Computed values

PET-OMAD-S (machine-learned potential) predicts that Cu<sub>7</sub>Ir (P4/mmm) has an isotropic shear modulus μ (Hill approximation) of 52.55 GPa, a Hill Young's modulus E<sub>H</sub> of 143.0 GPa, a C<sub>11</sub> of 209.5 GPa, a C<sub>12</sub> of 141.7 GPa, a C<sub>13</sub> of 160.9 GPa and a C<sub>33</sub> of 194.2 GPa. WC gives ordered In<sub>0.5</sub>Al<sub>0.25</sub>Ga<sub>0.25</sub>S (C2, monoclinic) (remark: doubtful: it includes the strain energy of another functional's geometry) an enthalpy of formation of -0.67 eV per atom. PBEsol predicts that Cd<sub>2</sub>SSe<sub>3</sub>Zn<sub>2</sub> (Amm2) (remark: doubtful) has an average high-frequency dielectric constant of 7.440 and a zero-frequency electronic refractive index (directional average) of 2.728. HSE06 gives YAl (Pm-3m) an electronic density of states near the Fermi level (within about 0.2 eV) of 0.292 states/eV per atom and a mean Fermi speed of 6.754 10⁵ m/s. SevenNet-0 (machine-learned potential) gives Al<sub>5</sub>In<sub>2</sub>P<sub>3</sub>Sb<sub>4</sub> (R3m) (remark: without LO-TO splitting) a maximum zone-center phonon frequency (no LO-TO splitting) of 423 cm^-1. r2SCAN predicts that PbCd3Se2Te2 (Amm2) has a CBM effective mass of 0.37 m_e. MACE-MPA-0 (machine-learned potential) gives L12 Fe<sub>3</sub>Pt (+3% (111) biaxial strain) a lowest q = 0 optical phonon frequency ν<sub>opt</sub> (minus sign if imaginary) of 115.4 cm^-1. r2SCAN predicts that F<sub>6</sub>NiTa (Fm-3m) (remark: doubtful: the run may have ended in a false, metastable or unconverged electronic or spin state; without LO-TO splitting) has a maximum zone-center phonon frequency (no LO-TO splitting) of 772 cm^-1. LDA gives Fe<sub>2</sub>RhRuSi<sub>4</sub>Sr<sub>2</sub> (C222) (remark: doubtful: it includes the strain energy of another functional's geometry) an enthalpy of formation of -0.64 eV per atom. HSE06 gives n = 2 Ruddlesden–Popper O<sub>7</sub>Sr<sub>3</sub>Ti<sub>2</sub> (sheared by +1.5% between the [100] and [001] axes) a calculated lowest direct band-gap energy E<sub>dir</sub> of 3.698 eV. PET-OMAD-S (machine-learned potential) gives IrSbAs (P21/c) a bulk modulus B<sub>0</sub> of 139 GPa. r2SCAN gives HfZrRh2P2 (R3m) an enthalpy of formation of -1.15 eV per atom.